transition-state theory on r²SCAN+rVV10 predicts that the reaction Al-O + HCl → Al-Cl + H-O of one molecule with one Al-O bond in a-Al$_2$SiO$_5$ (reaction at one typical 1.75 Å bond, where the attacked Al has 4 O ligands and the departing O binds 1 Si and 2 Al at 116° and 150° to that bond) (remark: not checked against measurements; a learned potential made the glass; may be several orders of magnitude too high; the search is unsure in glasses with a metal; the attacked bond doesn't fully break; a higher saddle may lie on the way; no tunnelling or back reaction) has a log10(k/s⁻¹) at 25 °C, with the molecule already next to the bond of 4.7 and a log10 of the reaction rate per bond in s⁻¹ at 25 °C, in equilibrium with the gas at 1 bar of -65.4.

rev-vdW-DF2 + harmonic transition-state theory predicts that F diffusion into the Si/Ti-terminated Ti$_5$Si$_3$(0001) surface (F overlayer of areal density 4.2 nm⁻² (2 atoms per cell), most weakly held atom penetrating from its optimal site on the surface to its optimal site no more than 2.15 Å beneath it, remainder left adsorbed) (remark: not checked against measurements; the saddle leads to a state with another adatom moved) has a common logarithm of the first-order rate constant (s⁻¹) at 200 °C of -4.6, a common logarithm of the first-order rate constant (s⁻¹) at 300 °C of -1.7 and a common logarithm of the first-order rate constant (s⁻¹) at 400 °C of 0.4.

RPBE + harmonic transition-state theory on rescaled rev-vdW-DF2 geometries and vibrations gives outward migration of H at the C54-phase TiSi$_2$(131) surface with mixed Si/Ti termination (axes a < b < c, 1.4 H atoms/nm², from its most stable site 2.15 to 4.3 Å deep to that up to 2.15 Å deep, no tunneling) (remark: not checked against measurements) a common logarithm of the first-order rate constant (s⁻¹) at 200 °C of 10.0, a common logarithm of the first-order rate constant (s⁻¹) at 300 °C of 10.6 and a common logarithm of the first-order rate constant (s⁻¹) at 400 °C of 11.0.

RPBE + harmonic transition-state theory on rescaled rev-vdW-DF2 geometries and vibrations predicts that out-diffusion of oxygen at the (0001) face of ruthenium (least strongly bound atom of the O adlayer (15.7 nm⁻², 9 per cell), from its lowest-energy site within 2.15 Å below the surface to its lowest-energy adsorption site, other adatoms remaining on the surface) (remark: not checked against measurements) has a common logarithm of the first-order rate constant (s⁻¹) at 200 °C of -12.1, a common logarithm of the first-order rate constant (s⁻¹) at 300 °C of -7.7 and a common logarithm of the first-order rate constant (s⁻¹) at 400 °C of -4.6.

RPBE + harmonic transition-state theory on rescaled rev-vdW-DF2 geometries and vibrations gives out-diffusion of nitrogen at the (110) face of copper (θ_N = 1.8 nm⁻², IS: lowest subsurface minimum at depth ≤ 2.15 Å, FS: lowest on-surface minimum) (remark: the same calculation in rev-vdW-DF2 missed its lab check; a host atom moved far off its site) a common logarithm of the first-order rate constant (s⁻¹) at 200 °C of 12.4, a common logarithm of the first-order rate constant (s⁻¹) at 300 °C of 12.5 and a common logarithm of the first-order rate constant (s⁻¹) at 400 °C of 12.6.

r²SCAN+rVV10 + harmonic transition-state theory on rescaled rev-vdW-DF2 geometries and vibrations gives out-diffusion of chlorine at the (0001) face of titanium (θ_Cl = 1.9 nm⁻², IS: lowest subsurface minimum at depth ≤ 2.15 Å, FS: lowest on-surface minimum) (remark: not checked against measurements; magnetic, but relaxed without spin) a common logarithm of the first-order rate constant (s⁻¹) at 200 °C of 11.0, a common logarithm of the first-order rate constant (s⁻¹) at 300 °C of 11.3 and a common logarithm of the first-order rate constant (s⁻¹) at 400 °C of 11.6.

transition-state theory on r²SCAN+rVV10 gives the reaction Ti-O + CH3OH → Ti-OCH3 + H-O of one molecule with one Ti-O bond in amorphous TiO2 (at one 1.95 Å bond picked as typical, with the attacked Ti bonded to 6 O, and the leaving O to 3 Ti at angles of 107° and 135° to the bond) (remark: not checked against measurements; a learned potential made the glass; other bonds change too; may be several orders of magnitude too high; the search is unsure in glasses with a metal; includes the molecule's move from another atom, where it may react more easily; rough, as the saddle's unstable mode wasn't resolved; the attacked bond doesn't fully break; a higher saddle may lie on the way; no tunnelling or back reaction) a log10(k/s⁻¹) at 25 °C, with the molecule already next to the bond of -2.6.

BEEF-vdW + harmonic transition-state theory on rescaled rev-vdW-DF2 geometries and vibrations gives out-diffusion of nitrogen at the (100) face of rhodium (5.2 at./nm² of adsorbed N (3 per simulation cell), weakest-bound atom migrating from the deeper (2.15–4.3 Å) to the shallower (≤ 2.15 Å) subsurface region, most stable site in each, others as surface spectators) (remark: not checked against measurements) a common logarithm of the first-order rate constant (s⁻¹) at 200 °C of 1.7, a common logarithm of the first-order rate constant (s⁻¹) at 300 °C of 3.6 and a common logarithm of the first-order rate constant (s⁻¹) at 400 °C of 5.0.